Computed values

[r2SCAN with HSE06 band edges] Ag on F-terminated diamond(110) (remark: this method failed its lab check): electron barrier = 0.66 eV, hole barrier = 4.63 eV
[r²SCAN] GaAs (110)/ErSi interface: interface energy = -0.27 J/m²
[r2SCAN+rVV10] PtS2/BiBrTe van der Waals heterostructure: binding energy = 13.10 meV/Å², spacing = 3.503 Å, interface dipole = 0.122 eV
[r2SCAN+rVV10] P63/mmc Tc(0001) on R-3m SmSI(0001) (remark: this method failed a lab check: work of separation): work of separation = 0.49 J/m²
[r2SCAN+rVV10 with HSE06 band edges] Cu15Si4 (110) (I-43d) contact to Sc2O3 (110) (Ia-3) (remark: this method failed a lab check: a barrier's change between two metals on one substrate): electron barrier = 1.89 eV, hole barrier = 3.79 eV
[r2SCAN with HSE06 band edges] 4H-SiC (000-1)/LaZn interface (remark: this method failed its lab check): electron barrier = 2.06 eV, hole barrier = 1.08 eV
[r2SCAN+rVV10] Zr3Al3C5 (0001) (P63/mmc)/Ti2AlN (0001) (P63/mmc) junction: work of separation = 3.31 J/m², shortest distance across = 2.18 Å, contact potential = -0.32 eV
[r2SCAN+rVV10] YPd3 (111) (Pm-3m)/Ti2AlN (0001) (P63/mmc) junction: work of separation = 4.35 J/m², shortest distance across = 2.71 Å, contact potential = -0.75 eV
[HSE06 + spin-orbit coupling] CdTe/Cd0.8125Mg0.1875Te on CdTe(001): electron barrier from the first layer into the second = 0.170 eV, hole barrier from the first layer into the second = 0.119 eV, calculated first layer's gap = 1.266 eV, calculated second layer's gap = 1.555 eV
[r²SCAN] carbon occupying Ge or Si lattice sites at the interface of germanium on (110)-oriented silicon, sheet concentration of 1.59×10¹⁴ atoms/cm²: segregation energy (from the interior of Si) = -0.07 eV, segregation energy (from the interior of Ge) = -0.29 eV, partition energy (inside Ge less inside Si) = 0.22 eV, shift of the band offsets (Ge less Si) = -0.01 eV
[r²SCAN] Ga3La electrode on Al2O3 (remark: a learned potential made the glass; this method failed a lab check: effective work function on HfO₂): effective work function = 3.381 eV
[r2SCAN+rVV10 with HSE06 band edges] MoP (0001) (P-6m2) contact to BaSrTi2O6 (100) (I4mm) [perovskite (110)] (remark: this method failed a lab check: a barrier's change between two metals on one substrate): electron barrier = 0.09 eV, hole barrier = 3.22 eV